First-principles data

HSE06 (relaxed in HSE06) run on substitutional F at the O site in a-InGaZnO with In:Ga:Zn = 1:2:1, at an O site originally bonded to Zn at 1.99 Å, In at 2.16 Å, Ga at 2.18 Å, In at 2.23 Å (remark: a learned potential made the glass; not checked against measurements; one site in one model) finished: Fermi level, counted upwards from the conduction band minimum, at which the ion takes two electrons and parts into a neutral O vacancy and a distant ion (charge +1) = 0.28 eV
LAK on r2SCAN geometries run on amorphous oxide with a metal composition of In:Ga:Zn = 2:1:2, O atom (bonded to 2 In and 1 Ga; 3.66 Å from the defect) at an O vacancy holding one H (charge -1; as H on metal; the missing O was bonded to 2 In and 1 Ga; nearest metals Ga at 1.6 Å, In at 1.6 Å, In at 2.8 Å, Ga at 3.2 Å and Zn at 3.5 Å) (remark: such values missed their lab check; a learned potential made the glass; it may ionize in a larger cell; metals trap two of the electrons, and in HSE06 such forms are almost never as stable as charge +1) finished: ¹⁷O QCC (C_Q) = 5.05 MHz
r2SCAN+rVV10 run on a single Ni adatom on Pt(111) finished: shortest interatomic distance to Pt at the equilibrium adsorption site (lowest in energy) = 2.43 Å, height above the topmost atom of the clean surface at the most stable adsorption site = 1.82 Å, QTAIM (Bader) charge at the minimum-energy site = 0.52 e, size of the adatom's Hirshfeld spin moment at its lowest-energy binding site = 1.28 μ_B, relative energy of the hcp site with respect to the fcc site = 0.026 eV
r2SCAN+rVV10//rev-vdW-DF2 run on adsorbed C6H6 on the Mo–Si-terminated t-MoSi2(110) surface (t = tetragonal) (remark: the same calculation in rev-vdW-DF2 missed its lab check) finished: ΔE_ads (negative for stable adsorption) = -0.81 eV, formation energy referenced to gas-phase CH4 and H2 = 6.45 eV
r2SCAN on HSE06 geometries run on carbon (Fd-3m, no. 227), substitutional nickel, charge 0, spin 1, about C3v symmetry, nucleus: C with 4 C at 1.52 to 1.55 Å, 2.47 Å from the atom with the most spin, mean of 3 alike (remark: in a test radical the isotropic part was over 25% off the all-electron value) finished: A_iso(¹³C) = -6.36 MHz, anisotropic ¹³C HFC A_aniso (A∥ = A_iso + 2A_aniso) = 0.63 MHz
r2SCAN+rVV10 on rescaled r2SCAN geometries run on CoTi (Pm-3m, no. 221), C bound to the Co vacancy, C next to 2 Co and 4 Ti, including the vacancy's formation, C taken from diamond, removed Co referred to the pure element (remark: not checked against measurements; run without spin, though r2SCAN and PBEsol would make the crystal ferromagnetic; a site further from the vacancy may bind it more) finished: E_sol (no ZPE) = -0.23 eV
r2SCAN+rVV10 run on isolated Ni adatom on Cu(100) under 3% biaxial compressive strain (remark: this method missed its lab check on metal adatoms) finished: Eb of the adatom relative to the free atom (negative = bound) = -3.387 eV
r2SCAN+rVV10 with HSE06 band edges run on alpha-arsenic(III) selenide, substitutional germanium impurity at the selenium site, on the 4e site with 2 As neighbours at a mean 2.43 Å, in the growth that favours it most, with chemical potentials relative to the elements of -0.44 eV for Ge and -0.23 eV for Se (remark: an unsure finite-size correction; not checked against measurements) finished: charge-state +4 formation energy (EF at the VB maximum) = 0.90 eV
r2SCAN-D4/SMD//B3LYP-D4 run on F⁻-mediated aqueous cleavage, with NH4⁺, of the Si-Si bond of SiH(OH)-Si on a cage edge, in a ten-atom silicon cluster model capped with H mimicking a (100) face, 3 further explicit waters, etchant at 1 mol/L, its parts already together, associative path (remark: this method missed its lab check; the change with temperature is unreliable; B3LYP-D4 and ωB97M-V disagree, so the saddle may be misplaced) finished: base-10 logarithm of the per-bond Eyring rate in s⁻¹ at 80 °C and a pre-associated etchant concentration of 1 mol L⁻¹ = 4.0
PBE0-D3(BJ) on r2SCAN+rVV10 geometries run on amorphous Ta3N5, reaction Ta-N + CH3OH → Ta-OCH3 + H-N of one molecule with one Ta-N bond, at the bond with the lowest transition state found (remark: barely checked against measurements; a learned potential made the glass; probably about 0.2 eV too low, to judge by coupled cluster on molecules; the search is unsure in glasses with a metal; the molecule may have easier ways to react; the attacked bond doesn't fully break; includes the molecule's move from another atom, where it may react more easily) finished: activation barrier ΔE‡ referenced to the molecule's most stable precursor state at the bond = 0.59 eV
r2SCAN+rVV10 run on clean In0.5Ga0.5As(110) surface after uptake of 16.5 Cl atoms/nm², reaction Cl(g) → Cl(surface), 1.46 nm² cell (remark: this method missed its lab check on metals; a rebuilt layer, which a real surface needn't reach; the alloy is an ordered stand-in) finished: avg. reaction energy, zero to current coverage = -2.90 eV
r2SCAN with a full core hole run on amorphous ternary oxide containing indium and gallium in a mole ratio of 2 to 1, O atom (neighbours In at 2.12 Å (which has 6 O), In at 2.15 Å (3 O), In at 2.19 Å (6 O); 3.67 Å from the defect) at an O vacancy (charge 0; the missing O was bonded to 4 In; nearest metals In at 1.8 Å, In at 2.1 Å, In at 2.3 Å, In at 2.7 Å and Ga at 3.7 Å), 1 eV broadening, energy scale calibrated to ZnO's measured peak (remark: such values missed their lab check; a learned potential made the glass) finished: O K-edge absorption onset at a cross section of 0.25 Mb = 530.96 eV, spectral centroid Ec of the oxygen K-edge absorption in the range 528 to 548 eV = 538.16 eV, O K-edge XAS peak position (1st of 3 peaks) = 532.6 eV, energy of the 2nd of 3 peaks in the O K-edge XANES = 537.6 eV, O K-edge XAS peak energy E_peak (3rd of 3) = 544.1 eV
harmonic transition-state theory on rev-vdW-DF2 run on reaction Rh(Me-amd)(CO)2* + H* → Rh(CO)2* + HMe-amd* on Rh(111) precovered with 10.2 H per nm², 1.57 nm² cell, HMe-amd: N,N'-dimethylacetamidine, Me-amd: N,N'-dimethylacetamidinate (remark: this method missed its lab check on clean surfaces' barriers; a ligand is bound by another atom than usual; the barrier may be far too high, as the path may not begin at the reactant's lowest pose; DFT didn't follow the whole path; may be too fast, as any rise to the separated fragments isn't counted) finished: 200 °C forward rate constant per site at unit coverages, log10(k/s⁻¹) = 2.5, 300 °C forward rate constant per site at unit coverages, log10(k/s⁻¹) = 4.5, 400 °C forward rate constant per site at unit coverages, log10(k/s⁻¹) = 5.9
r²SCAN run on substitutional Ga on the Si site near the interface of SiO2 on the polar faces of GaN, 3.5 Å into the amorphous SiO2 from interface 1, the Ga face, (0001), of GaN against SiO2, at a site bonded to 4 O, Fermi level at the VBM of GaN, against α-Ga and Si (remark: one site in one model; not checked against measurements) finished: formation energy, charge state 0 = 5.73 eV, formation energy, charge state -1 = 5.87 eV
HSE run on HfZrO4 (Pc), Al on Zr's site next to Al on Zr's site, polar orthorhombic phase, Hf and Zr in alternate (001) planes, charge -1, spin 1/2, about C1 symmetry, nucleus: Zr with 7 O at 2.04 to 2.32 Å, 3.55 Å from the atom with the most spin (remark: this charge is never the stable one; the isotropic part is numerically unsure by about 3 MHz; the isotropic part lacks core polarization) finished: isotropic hyperfine parameter a for zirconium-91 = 4.15 MHz
r2SCAN molecular dynamics run on antimony tritelluride, Te primary knock-on atom (PKA), tetradymite structure, bonded to 6 Sb, 140-atom cell at 0 K, at r2SCAN+rVV10's lattice, kicked along [-0.35 1 -0.65 0.03], 36° from pointing at a bonded neighbour, on a line that passes 0.9 Å from the Te atom 4.2 Å ahead, one trajectory after a recoil of 10.9 eV (remark: an atom ends near the limit at which its site counts as vacant) finished: number of antimony vacancies remaining = 1, number of tellurium vacancies remaining = 0.00
HSE06 on r2SCAN+rVV10 geometries run on RP Ba4Zr3O10, (001) film at -2% biaxial strain, space group Cmce (remark: not checked against measurements; the Ruddlesden-Popper cell can't hold tilts that may lower it) finished: calculated bandgap energy = 5.0 eV
r2SCAN+rVV10 run on clean monoclinic ZrO2(-111) slab, P atom (in Cl2P; bonded to 2 Cl, and to O of the surface) of reacted PCl3 (split into Cl2P (on O and Zr) and Cl (on Zr)), coverage 0.75 per nm² (remark: other products may be lower) finished: length of the shortest phosphorus–chlorine bond = 2.18 Å, longest P-Cl bond distance = 2.19 Å, P–O(surf) bond length = 1.55 Å, perpendicular height above the outermost heavy atom of the adsorbate-free substrate = 1.6 Å
r2SCAN ΔSCF on r2SCAN+rVV10 geometries run on bare β-Si3N4(10-10), surface Si atom (bonded to 3 N, and to C of the adsorbate; 0.4 Å above the adsorbate-free surface's top heavy atom) beside intact adsorbed GaMe3, coverage 0.76 per nm² (remark: its lab check passed, but had no case like this; partly dissociated, with a bond stretched by over 18%; at best metastable, as a reacted form is lower) finished: binding energy Eb of the silicon 2p3/2 level with respect to the vacuum level of the surface without adsorbates (calibrated to one measured line) = 107.53 eV, Si 2p3/2 core-level shift with respect to the substrate line = 0.14 eV, ΔBE_initial(Si 2p3/2) vs. substrate peak = 0.11 eV, relaxation contribution to the Si 2p3/2 chemical shift with respect to the substrate peak = 0.03 eV
HSE run on rhombohedral yttrium oxyfluoride (R-3m, no. 166), substitutional silicon impurity at the fluorine site (remark: a charge may not be stable; the carriers may be the host's own; the host's gap may be too narrow) finished: (3-/4-) defect level below the bottom of the conduction band = 0.01 eV
r2SCAN+rVV10 run on α-cristobalite SiO2(101) surface with 4.9 single silanols/nm², etch step (*NH)2(*O)SiF + HF(g) + NH3(g) → (*NH)2SiF2 + *OH + NH3(g) (HF breaking the Si-O back bond, with NH3 as the proton's relay; NH in place of two of the site's O neighbours), 1.63 nm² cell (remark: a proton is already shared or passed in the adsorbed state) finished: ΔZPE for co-adsorption of both molecules prior to reaction = 0.26 eV
r2SCAN+rVV10 run on clean rutile SnO2(110) surface, etch step ClF3(g) → ClF2 (on 1 O) + F (on 1 Sn) (ClF3 breaking its Cl-F bond), 1.29 nm² cell (remark: not checked against measurements; sensitive to the slab's thickness) finished: ΔE_ads prior to reaction (< 0 when bound) = -1.14 eV, reaction energy ΔEr (product relative to isolated reactants) = -2.41 eV
PBEsol ΔSCF on r2SCAN+rVV10 geometries run on bare bixbyite In2O3(111), surface In atom (bonded to 5 O, and to Cl of the adsorbate; 0.9 Å below the adsorbate-free surface's top heavy atom) beside intact adsorbed HfCl4, coverage 0.56 per nm² (remark: its lab check passed, but had no case like this; partly dissociated, with a bond stretched by over 18%; at best metastable, as a reacted form is lower) finished: In 3d5/2 core-level shift with respect to the substrate line = 0.20 eV
GGA-PBEsol run on Zr3Al (Pm-3m, no. 221), random distribution of aluminum vacancies, 5.8 per 100 lattice sites, or 23% of the Al sites finished: mass density = 6.10 g cm⁻³, volume dilatation referred to a perfect lattice of as many sites (uncertain by no less than 0.5 percentage points) = -1.2 %